We ran rev-vdW-DF2 on orthorhombic AlGaSe3 (Cmc2_1, #36) ([001] axis strained uniaxially by +2%) and found that its mh* (harmonic average over directions) is 0.669 m_0, its strain energy is 3.070 meV/atom and its tension-positive uniaxial stress is 2.125 GPa.

We ran rVV10 on monoclinic C4H4N8 (P2_1/c, #14) (pressurized to 6 GPa) (remark: doubtful) and found that its electron effective mass m* is 1.33 m_0.

When rhombohedral Al3Ga5As8 (R3m, #160) is calculated with PET-MAD-S 1.6 (machine-learned potential), the cell volume per atom is 22.9 Å^3/atom.

We ran PBEsol on orthorhombic Pd4Pt3Fe4Mn (Pmmm, #47) ([100], [010] shear strain component = +4.5%) (remark: not the ground state) and found that its mean density of states in a window of roughly ±0.4 eV centred on EF is 0.923 states/eV per atom, its spin polarization ratio near the Fermi energy is -39.57 %, its largest on-site spin moment is 3.578 μB, its strain energy is 11.38 meV/atom and its shear stress τ is 5.772 GPa.

We ran HSE06 on rhombohedral Nb3ZrSe8 (R-3m, #166) (+1.2% (0001) biaxial strain) and found that its calculated electronic band gap is 0.00 eV.

We ran PET-MAD-S 1.6 (machine-learned potential) on monoclinic Sn2Li2Se3 (C2/m, #12) and found that its GH is 17.48 GPa, its VRH Young's modulus is 41.99 GPa, its Poisson's ratio (Voigt–Reuss–Hill average) is 0.201, its polycrystalline P-wave velocity is 3.160 km s⁻¹, its transverse acoustic velocity vT in polycrystalline form is 1.933 km s⁻¹ and its θD from elastic constants is 218.0 K.

When Ba2SrIn2As4 (C2/m) (+1.6% biaxial strain in the (001) plane) is calculated with HSE06, the cell volume per atom is 30.9 Å^3/atom.

When tetragonal CaC2 (I4/mmm, #139) is calculated with GLLB-SC, the calculated minimum vertical band gap is 3.901 eV.

When orthorhombic PtCuNb16 (Cmmm, #65) (+0.8% (010) biaxial strain) is calculated with HISS+SOC, the calculated electronic band gap is 0.00 eV.

When tetragonal MgAt2 (I-42d, #122) is calculated with PBEsol, the C13 is 7.87 GPa, the C33 is 12.18 GPa, the C44 is 7.54 GPa, the Poisson's ratio (Voigt–Reuss–Hill average) is 0.281, the polycrystalline P-wave velocity is 1.535 km s⁻¹ and the transverse acoustic velocity vT in polycrystalline form is 0.847 km s⁻¹.

When hexagonal CuBaSi (P6_3/mmc, #194) is calculated with r2SCAN, the cell volume per atom is 25.4 Å^3/atom.

We ran r2SCAN+D4 on monoclinic C22H14N2O2S (C2/c, #15) (+1.6% biaxial (100) strain at constant perpendicular cell length) (remark: doubtful) and found that its mh* (harmonic average over directions) is 7.265 m_0.

When hexagonal HgNiCe (P-62m, #189) is calculated with r2SCAN, the formation energy is -0.33 eV atom⁻¹.

When rhombohedral ZnNi3O7 (R-3, #148) (+2% biaxial (0001) strain at constant perpendicular cell length) is calculated with PBEsol, the calculated minimum vertical band gap is 0.786 eV.

We ran PBEsol on tetragonal AgCaTeF (P4/nmm, #129) ([001] axis strained uniaxially by +0.5%) and found that its strain energy is 0.056 meV/atom and its tension-positive uniaxial stress is 0.240 GPa.

We ran MACE-MPA-0 (machine-learned potential) on tetragonal ZnMgGeSiAs4 (I-4, #82) ([110] axis strained uniaxially by +2.4%) and found that its cell volume per atom is 24.0 Å^3/atom.